First-principles data

Calculations on Cu2NaAgSe2 in P-3m1, trigonal with DFT (PBEsol) yield a DOS near E_F (about ±0.2 eV) of 0.045 states/eV per atom, a polycrystalline shear modulus in the Voigt-Reuss-Hill approximation of 16.25 GPa, a polycrystalline Young's modulus (Hill) of 44.22 GPa, an elastic tensor component C11 of 116.7 GPa, an elastic tensor component C12 of 66.57 GPa and an elastic tensor component C13 of 32.57 GPa.

Calculations on BiCa2NaO in P4/mmm, tetragonal with SOGGA yield a formation enthalpy of -1.56 eV atom⁻¹.

Calculations on YGa2AlAs4 in I-42m with DFT (r2SCAN) (remark: doubtful) yield a harmonic mean of the directional hole effective masses of 1.807 m₀.

Calculations on CN in Pnnm, orthorhombic ((010) biaxial strain, ε = -1.5%) with hybrid DFT (HSE06) yield a lowest q = 0 optical phonon frequency ν_opt (minus sign if imaginary) of 329.6 cm-1.

With DFT (r2SCAN), we obtain for Nb3Ta2C2N3 in P-6m2, hexagonal (fixed Ta2Mo3C2N3 cell) a phonon contribution to the basal-plane electrical resistivity at 300 K of 20.32 micro-ohm cm, a c-axis resistivity due to electron-phonon scattering at 300 K of 158.8 micro-ohm cm, a dimensionless electron–phonon coupling λ_el-ph of 0.423 and an electron mean free path (EMFP) at 300 K of 5.532 nm.

Calculations on Na4Rb2KCsTe4 in I4mm, tetragonal with DFT (PBEsol) yield a conduction-band effective mass of 0.22 m₀.

Calculations on CsRbLi2Br3Cl in Amm2 with DFT (PBEsol) yield a formation enthalpy of -1.81 eV atom⁻¹.

With DD-PBE0, we obtain for C4F12P2 in P-1 a calculated min. direct gap of 7.718 eV.